Calculated properties

HSE06 gives Li substituting for Ca (Li(Ca)) in CaMgP2O7 (calcium magnesium diphosphate) (P-1) (remark: further charges may be stable) a (-/0) defect level above the top of the valence band of 0.78 eV and a (-/0) defect level below the bottom of the conduction band of 6.44 eV.

DD-RSH-CAM gives N substituting for O (N(O)) in MoO7TeZn2 (P2_1) (site 2a at 0.5 0.11 0.73) a (2+/3+) defect level above the top of the valence band of 1.87 eV, a (2+/3+) defect level below the bottom of the conduction band of 4.30 eV, a (-/0) defect level above the top of the valence band of 2.63 eV and a (-/0) defect level below the bottom of the conduction band of 3.54 eV.

r2SCAN+rVV10 with HSE06 band edges gives F substituting for S (F(S)) in BiPS4 (bismuth tetrathiophosphate) (Ibca) (site 16f at 0.1 0.11 0.5) a (-/+) defect level above the top of the valence band of 2.03 eV and a (-/+) defect level below the bottom of the conduction band of 0.25 eV.

r2SCAN+rVV10 with HSE06 band edges gives P substituting for S (P(S)) in ZrS2 (zirconium disulphide) (P6_3mc) (site 2b at 1/3 2/3 0.38) a (0/+) defect level above the top of the valence band of 0.37 eV, a (0/+) defect level below the bottom of the conduction band of 1.41 eV, a (-/0) defect level above the top of the valence band of 0.62 eV and a (-/0) defect level below the bottom of the conduction band of 1.17 eV.

r2SCAN with HSE06 band edges gives a N antisite on the O site (N(O)) in Ge2N2O (Cmc2_1) a (-/0) defect level above the top of the valence band of 2.17 eV and a (-/0) defect level below the bottom of the conduction band of 2.27 eV.

r2SCAN with HSE06 band edges predicts that N substituting for O (N(O)) in cotunnite hafnium(IV) oxide (Pnma) (site 4c at 0.48 0.25 0.84) (remark: further charges may be stable) has a (-/0) defect level above the top of the valence band of 1.84 eV and a (-/0) defect level below the bottom of the conduction band of 3.14 eV.

HSE06 gives O vacancy in LaGaOS2 (Pbcm) (remark: further charges may be stable) a (2-/0) defect level above the top of the valence band of 2.81 eV and a (2-/0) defect level below the bottom of the conduction band of 0.23 eV.

HSE06 gives a Mg self-interstitial (Mg(i)) in antiperovskite BiMg3N (remark: further charges may be stable) a (+/2+) defect level above the top of the valence band of 1.25 eV, a (+/2+) defect level below the bottom of the conduction band of 0.02 eV, a (0/+) defect level above the top of the valence band of 1.26 eV and a (0/+) defect level below the bottom of the conduction band of 0.00 eV.